Within DFT (PBEsol), MgCdHg2Se4 (space group P3m1) (-3% biaxial strain in the (0001) plane, other dimensions held) is found to have a strain energy per atom of 19.83 meV atom⁻¹ and a direction-averaged in-plane stress σip (positive for tension) of -3.865 GPa.
Within PET-OMAD-S+D3(BJ) (machine-learned potential), delafossite CuYO2 (space group R-3m) ((0001) plane strained biaxially by +3%, remaining dimensions unchanged) is found to have a strain energy per atom of 20.38 meV atom⁻¹ and a direction-averaged in-plane stress σip (positive for tension) of 6.889 GPa.
titanium cobalt palladium silicide (Ti2CoPd2Si4) (space group P-3m1) (+1.6% strain applied along the [11-20] axis) was studied in PET-OMAD-S (machine-learned potential), where its strain energy per atom equals 1.504 meV atom⁻¹ and its σ (uniaxial, tension positive) equals 2.107 GPa.
intermetallic Ba2Cu4Sn3Bi (space group P-4m2) (ε_biax = +2% in the (100) plane) was studied in DFT (PBEsol), where its strain energy per atom equals 5.624 meV atom⁻¹ and its direction-averaged in-plane stress σip (positive for tension) equals 1.903 GPa.
Within MACE-MPA-0 (machine-learned potential), tantalum niobium oxide (TaNbO5) (space group Cm) (strained +3% in shear between [001] and [010]) is found to have a strain energy per atom of 1.385 meV atom⁻¹ and a stress in shear of 0.775 GPa.
zirconium molybdenum silicide (ZrMoSi) (space group Pnma) (ε_biax = -0.75% in the (001) plane) was studied in PET-OMat-S (machine-learned potential), where its strain energy per atom equals 2.122 meV atom⁻¹ and its direction-averaged in-plane stress σip (positive for tension) equals -2.688 GPa.
Within SevenNet-0 (machine-learned potential), CuSbAs2 (space group I-42d) (ε_biax = -1.5% in the (001) plane) (remark: doubtful: it relaxed to a cell whose proportions differ from the given one's by over 8%) is found to have a strain energy per atom of 0.820 meV atom⁻¹ and a direction-averaged in-plane stress σip (positive for tension) of -0.387 GPa.
Within PET-OMat-S+D3(BJ) (machine-learned potential), α-Bi2SeO5 (space group Aem2) ((010) plane strained biaxially by +4.5%, remaining dimensions unchanged) is found to have a strain energy per atom of 20.60 meV atom⁻¹ and a direction-averaged in-plane stress σip (positive for tension) of 3.808 GPa.
Within DFT (r2SCAN), intermetallic Fe2Pd3Pt2Ni (space group Amm2) (uniaxial [010] strain of -4.5%, laterally clamped) (remark: doubtful) is found to have a strain energy per atom of 37.34 meV atom⁻¹.
A15 Nb3Ge (space group Pm-3n) (-1.5% biaxial strain in the (111) plane, other dimensions held) was studied in PET-MAD-S 1.6 (machine-learned potential), where its strain energy per atom equals 7.073 meV atom⁻¹ and its direction-averaged in-plane stress σip (positive for tension) equals -4.491 GPa.
SnMg3Si2O8 (space group C2/m) (ε_biax = -1% in the (100) plane) was studied in SevenNet-0 (machine-learned potential), where its strain energy per atom equals 1.255 meV atom⁻¹ and its direction-averaged in-plane stress σip (positive for tension) equals -1.589 GPa.
LiAs3O8 (space group C2/m) (ε_biax = +3% in the (001) plane) was studied in CHGNet 0.3.0 (machine-learned potential), where its strain energy per atom equals 10.73 meV atom⁻¹ and its direction-averaged in-plane stress σip (positive for tension) equals 4.460 GPa.